First-principles data

According to PET-OMat-S+D3(BJ) (machine-learned potential), Cs4HfZrI12 (R-3m) has a heat of formation of -1.6 eV per atom.